Computed values

| formula | space group | system | theory | MLIP hydrogen interstitial migration energy for three-dimensional diffusion [eV] |
|---|---|---|---|---|
| Sc3Al5O12 | Ia-3d | ion: H, by: interstitial, directions: 3 | a learned potential (on structures that it relaxed and DFT didn't) | 0.702 |
| magnesium hafnium oxide MgHfO3 | R-3, #148 | ion: H, by: interstitial, directions: 3 | a learned potential (on structures that it relaxed and DFT didn't) | 0.682 |
| wolframite-type InO4Ta | - | ion: H, by: interstitial, directions: 3 | a learned potential (on structures that it relaxed and DFT didn't) | 1.190 |
| Ca6K2O15Si4 | P2/c, #13 | ion: H, by: interstitial, directions: 3 | a learned potential (on structures that it relaxed and DFT didn't) | 1.559 |
| gadolinium indium oxide GdInO3 | P63cm, #185 | ion: H, by: interstitial, directions: 3 | a learned potential (on structures that it relaxed and DFT didn't) | 1.071 |
| lanthanum orthoferrite (FeLaO3) | - | ion: H, by: interstitial, directions: 3 | a learned potential (on structures that it relaxed and DFT didn't) | 0.50 |
| aluminum tantalum oxide AlTaO4 | P2/c, #13 | ion: H, by: interstitial, directions: 3 | a learned potential (on structures that it relaxed and DFT didn't) | 1.393 |